Computed values

Q: What does r2SCAN ΔSCF on r2SCAN+rVV10 geometries give for a C atom (bonded to H and 2 C; one of 5 alike) of intact adsorbed benzaldehyde on OH-terminated amorphous HfO$_2$ (6.7 OH nm⁻²) (coverage 0.84 per nm²) (remark: not checked against measurements; one small patch, and a learned potential made the glass)?
A: The initial-state part of the C 1s shift (relative to C bonded to H and 2 C in gaseous benzaldehyde, 1.38 and 1.40 Å from its heavy neighbours) is 0.50 eV.

Q: What does r2SCAN+rVV10 give for the reaction Ru(EtCp)2 → C14H17Ru* + H* (by C-H scission; Ru(EtCp)2 = bis(ethylcyclopentadienyl)ruthenium) at a full inhibitor layer of ethanol (bound by EtOH → C2H5O* + ½ H2; 4.7 per nm²) on clean Cu(111) (1.48 nm² cell) (remark: not checked against measurements; an unconfirmed saddle; the inhibitors move aside, over an unknown barrier)?
A: The transition-state energy relative to the separated reactants is 1.06 eV, the E$_a$ from the adsorbed state is 1.64 eV and the E$_{TS}$(inhibited) − E$_{TS}$(uninhibited), each at its best site is 1.11 eV.

Task: estimate the PBE0-D3(BJ)/SMD//B3LYP-D4 result for the aqueous oxidation of the Si-Si bond of SiF2-Si on an edge of a ten-atom cage cut from silicon and capped with H, as on a (100) face (a cluster model of silicon) by HO2⁻ (3 further explicit waters, etchant at 1 mol/L, an alternative to the lowest path found, multistep oxidation) (remark: this method missed its lab check; rough, as a constrained structure stands in for a saddle).
Answer: activation free energy at 25 °C (largest rise from the reactants or any earlier minimum) 43.4 kJ/mol

Q: What does RPBE//rev-vdW-DF2 give for CH$_2$NH* → CHNH* + H* on C49 TiSi$_2$(021) (Si-terminated, a < c < b setting)?
A: The apparent activation energy relative to the gas-phase reactant is -0.18 eV.

Task: estimate the PBEsol ΔSCF on r2SCAN+rVV10 geometries result for an O atom (bonded to 2 Si of the surface) of reacted MoO2Cl2 (split into Cl2MoO (on N) and O (on Si)) on Si(100)-(2×1), with one NH2 and one H on each dimer, and every NH2 on the same side of the row (coverage 0.85 per nm²) (remark: its lab check passed, but had no case like this; other products may be lower).
Answer: E$_B$(O 1s) (adsorbate-free surface E$_{vac}$ = 0, calibrated to one experimental line) 535.60 eV

Q: What does PBEsol ΔSCF on r2SCAN+rVV10 geometries give for a C atom (in C2H5Ga; bonded to 3 H and C) of reacted GaEt3 (split into C2H5Ga (on Al and Ru) and 2 × C2H5 (on Ru)) on clean RuAl(110) slab (coverage 1.00 per nm²) (remark: not checked against measurements; other products may be lower; the hole is probably overscreened in this small cell; a charge-transfer final state, so the main line may lie higher)?
A: The shift in carbon 1s binding energy from that of C bonded to 3 H and C in triethylgallium (TEG) vapor, once the pre-adsorption surface work function is added is -0.51 eV.

Task: estimate the RPBE//r2SCAN+rVV10 result for the reaction Sc* + 3 F* + Al(CH3)3(g) → Sc vacancy + ScF2(CH3)(g) + AlF(CH3)2(g) at a top Sc atom (originally bonded to 5 F) on ScF$_3$(100) surface at its five-coordinated site (1.62 nm² cell) (remark: r2SCAN+rVV10 missed its lab check on which materials etch; the vacancy's form may be peculiar to r2SCAN+rVV10).
Answer: ΔE$_{rxn}$ per atom removed (overall reaction) 5.15 eV

Task: estimate the PBEsol on HSE06 geometries result for the complex formed by F at an interstitial site and a F dopant on an O site in bixbyite In$_2$O$_3$ (charge +1, spin 1/2, about C1 symmetry, nucleus: In with 5 O at 2.10 to 2.23 Å and 1 F at 2.16 Å, 2.23 Å from the atom with the most spin).
Answer: e²Qq/h of ¹¹⁵In 232 MHz and ∫(ρ↑ − ρ↓) dV over the atom's Voronoi cell 0.003 electrons

Q: What does HSE06 on r2SCAN geometries give for a Ga atom (neighbours O at 1.81, 1.84, 1.89 and 1.91 Å; nearest metal Ga at 3.01 Å; 6.8 Å from the defect) at an O vacancy holding one H (charge 0; as H on metal; the missing O was bonded to 1 In and 2 Ga; nearest metals Ga at 1.6 Å, In at 2.1 Å, Ga at 2.4 Å, In at 3.5 Å and Zn at 3.5 Å) in InGaZnO$_4$ in a low-density amorphous state at 5.53 g/cm³ (remark: a learned potential made the glass; this form is never the stable one in HSE06)?
A: The spin-up minus spin-down s-electron count in the atomic PAW sphere is 0.002 electrons, the atomic p spin population (PAW sphere) is 0.003 electrons and the spin-up minus spin-down d occupation in the atom's PAW sphere is 0.002 electrons.

Task: estimate the PBEsol ΔSCF on HSE06 geometries result for a Hf atom (bonded to 6 O at 2.04 to 2.28 Å; 0.9 Å into the orthorhombic HfO2 from the interface) in a stack of orthorhombic HfO2(100) on amorphous SiO2 (remark: atoms' shifts narrowly missed their lab check; one small model of the interface; the frozen core made Hf's shifts 21% too large in test molecules).
Answer: ΔBE(Hf 4f) vs. the o-HfO$_2$ interior mean 0.48 eV, initial-state part of the Hf 4f shift (relative to the mean line inside the orthorhombic HfO2) 0.31 eV and final-state (screening) part of the Hf 4f shift (relative to the mean line inside the orthorhombic HfO2) 0.17 eV

Task: estimate the optB88-vdW on rev-vdW-DF2 geometries result for an ordered monolayer of the phosphonic acid C4H11O3P (R-PO(OH)2 → RPO3* + H2, R = butyl) on clean W(110) (remark: not checked against measurements; a small difference, which magnifies errors).
Answer: differential reaction energy per molecule from 3.54 to 4.04 molecules/nm² (negative = favorable) -3.9 eV and differential reaction energy per molecule from 4.04 to 4.72 molecules/nm² (negative = favorable) -4.2 eV

Q: What does harmonic transition-state theory on RPBE//rev-vdW-DF2 give for the formation of Mo(NH)F$_5$* and HF* from Mo(HF)(NH)F$_5$* on the Mo/N-terminated (001) facet of β-phase Mo$_2$N (remark: only an estimate, as no saddle converged)?
A: The log10 of the reverse rate coefficient in s⁻¹ per surface site at 300 °C, for unit coverages of the reacting species is 10.5.

Q: What does GGA-PBEsol give for Sn-substituted Pca2₁ HfO$_2$, 12.5% of cation sites (stress-free, one quasi-random Hf28Sn4O64 cell, single domain, axis 1 the long one and 3 along the polarization as counted from fluorite) (remark: not checked against measurements)?
A: The piezoelectric strain coefficient d$_{33}$ is -3.0 pm/V, the piezoelectric strain coefficient d$_{31}$ is -6.5 pm/V, the piezoelectric strain coefficient d$_{32}$ is -1.1 pm/V, the piezoelectric strain coefficient d$_{15}$ is -4.6 pm/V, the piezoelectric strain coefficient d$_{24}$ is 5.3 pm/V and the effective piezoelectric coefficient d33,f of a clamped film along c is -4.88 pm/V.

Q: What does PBEsol on r2SCAN+rVV10 geometries give for a freestanding (110)-oriented ZrO$_2$ thin film 8 cation layers thick, cut from the ferroelectric orthorhombic Pca2_1 phase (polar axis c, at -3% biaxial strain, bare) (remark: not checked against measurements)?
A: The bulk energy change from the unstrained monoclinic (P21/c) phase to the parent crystal at the slab's strain is 118.5 meV per cation.

Task: estimate the r²SCAN result for an O atom (bonded to 4 Ga; to 3 Ga without the defect; 3.80 Å from the defect) at an O vacancy (charge +2; the missing O was bonded to 3 Ga; nearest metals Ga at 1.9 Å, Ga at 2.0 Å, Ga at 2.1 Å, Ga at 2.7 Å and Ga at 2.9 Å) in Ga$_2$O$_3$ with an amorphous structure (remark: such values missed their lab check; a learned potential made the glass).
Answer: electric quadrupole coupling constant C_Q of the O-17 nucleus 3.37 MHz and EFG asymmetry parameter η 0.44

Task: estimate the HSE06-D3(BJ)//r2SCAN+rVV10 result for the reaction O-SiH2(NHtBu)* + H2O + H2O → O-SiH2(OH)* + tBuNH2 + H2O (co-reactant's ligand exchange; following O-H* + SiH2(NHtBu)2 → O-SiH2(NHtBu)* + tBuNH2; the grafted Si is bonded to one O of the surface) on α-cristobalite SiO$_2$(101) with 4.9 single Si-OH groups per nm² (1.63 nm² cell) (remark: r2SCAN+rVV10 missed its lab check on barriers; a higher saddle may lie on the way; a lower path may exist).
Answer: activation barrier from the adsorbed state 0.90 eV, transition-state energy relative to the separated reactants -0.30 eV, activation energy of the reverse reaction starting from the adsorbed products 0.96 eV and energetic span of the reaction path, desorption included (largest rise from any state to a later one) 1.17 eV